First-principles data

| crystal | space group | method | first-stage gravimetric Al uptake capacity [%] |
|---|---|---|---|
| Ti7SnO | P3m1 | r2SCAN | 2.6 |
| orthorhombic ZrGe₃ | Cmcm, No. 63 | r2SCAN | 2.2 |
| trigonal Ni₃ZnAl₆ | P-3m1, No. 164 | r2SCAN | 20.1 |